DFT results

Within HSE06//r²SCAN+rVV10, the removal of one surface atom as GeF2(g) on H-terminated Ge(111) (one H per top Ge atom) with 1.6 HF per nm² adsorbed (1.25 nm² slab cell) (remark: not checked against measurements; a rebuilt layer, which a real surface needn't reach; an upper bound) is found to have a lowest-energy removal cost among the sites examined, any ligands taken off the surface of 2.62 eV.